Task: estimate the r²SCAN+rVV10 result for rhombohedral Rb4EuBr6 (R-3c, #167).
Answer: site moments (Eu) 6.89 μB

Task: estimate the r²SCAN+U result for cubic Cu3ZnFe4O12 (Im-3, #204).
Answer: site moments (Cu) 0.08 μB

Q: What does r2SCAN meta-GGA give for monoclinic EuBiO2I (P21/m, #11)?
A: The site moments (Eu) is 6.67 μB.

Q: What does r²SCAN+rVV10 give for trigonal NaPuSnBr6 (P-31c, #163)?
A: The site moments (Pu) is 4.80 μB.